{"compound": "MgNa₄Si₂Se₆", "space_group": "C2, no. 5", "method": "r2SCAN meta-GGA", "bulk modulus [GPa]": 31}
{"compound": "InCuF₆", "space_group": "R3̄, no. 148", "method": "r²SCAN+U", "bulk modulus [GPa]": 39}
{"compound": "HfMoC2", "space_group": "P63/mmc", "method": "r2SCAN meta-GGA", "bulk modulus [GPa]": 305}
{"compound": "Cd₃SeS₂", "space_group": "Cc, no. 9", "method": "r2SCAN meta-GGA", "bulk modulus [GPa]": 57}